First-principles data

According to optB88-vdW//rev-vdW-DF2, the reaction Cu(Me-amd)* → Cu* + Me-amd* on Al-terminated θ-CuAl2(001) precovered with 6.2 C2H5 per nm² (1.46 nm² cell, Me-amd: N,N'-dimethylacetamidinate) (remark: the same calculation in rev-vdW-DF2 missed its lab check on clean surfaces' barriers; the surface itself rearranges; the layer rearranges into a higher form than its reference, and a lower one may exist; the layer has a lower arrangement that the search missed; the barrier may be far too high, as the path may not begin at the reactant's lowest pose; the saddle has no imaginary mode on a rigid slab) has an activation barrier from the adsorbed reactant of 0.39 eV.
At the RPBE//rev-vdW-DF2 level, the reaction (CH3)2NNH2* → N(CH3)2* + NH2* on Ir(111) precovered with 1.9 hfac per nm² (1.61 nm² cell, hfac: hexafluoroacetylacetonate) shows an activation barrier from the adsorbed reactant of 0.14 eV.
At the rev-vdW-DF2 level, the reaction Ru(hfac)2(CO)2* → Ru(hfac)2(CO)* + CO* on Ru(0001) precovered with 0.6 hfac per nm² (1.59 nm² cell, hfac: hexafluoroacetylacetonate) (remark: this method missed its lab check on clean surfaces' barriers; an adsorbed state may be short-lived) shows an activation barrier from the adsorbed reactant of 0.24 eV.
According to optB88-vdW//rev-vdW-DF2, Rh(100): cyclo[CH₂CHCHCH₂CHCHCHCH]* → cyclo[CH₂CHCHCHCHCHCHCH]* + H* (remark: the same calculation in rev-vdW-DF2 missed its lab check) has an activation barrier from the adsorbed reactant of 0.62 eV and an energy of the transition state relative to the gas-phase reactant of -2.95 eV.
At the RPBE//rev-vdW-DF2 level, the reaction MoH2Cp2* → MoHCp2* + H* on Mo(321) (remark: an adsorbate's ring lies on the surface, and has nearly left its metal; the barrier may be too low, as DFT didn't follow the whole path; it probably has a faster way to split) shows an activation barrier from the adsorbed reactant of 0.10 eV.
According to optB88-vdW//rev-vdW-DF2, the reaction HCHO* → HCO* + H* on Si-terminated Mo5Si3(110) (remark: the same calculation in rev-vdW-DF2 missed its lab check) has an activation barrier from the adsorbed reactant of 0.99 eV and an energy of the transition state relative to the gas-phase reactant of -0.94 eV.
According to RPBE//rev-vdW-DF2, the reaction Ni(dmap)2* → Ni(CH3N(CH3)CHCH(CH3)O)(dmap)* + H* on Ni/Si-terminated NiSi(111) precovered with 2.6 N(CH3)2 per nm² (1.54 nm² cell, dmap: 1-dimethylamino-2-propoxide) (remark: the layer rearranges into a higher form than its reference, and a lower one may exist; the reactant is unbound in this method, so this means little) has an activation barrier from the adsorbed reactant of 2.46 eV.
According to r²SCAN+rVV10//rev-vdW-DF2, the reaction HN(CH3)2* → N(CH3)2* + H* on Al-terminated D023-ZrAl3(110) (remark: the same calculation in rev-vdW-DF2 missed its lab check) has an activation barrier from the adsorbed reactant of 1.19 eV and an energy of the transition state relative to the gas-phase reactant of -0.16 eV.
According to r²SCAN+rVV10//rev-vdW-DF2, the reaction MoH2Cp2* → MoHCp2* + H* on Si-terminated tetragonal MoSi2(112) precovered with 7.3 H per nm² (1.65 nm² surface supercell) (remark: the same calculation in rev-vdW-DF2 missed its lab check on clean surfaces' barriers; the surface itself rearranges) has an activation barrier from the adsorbed reactant of 0.71 eV.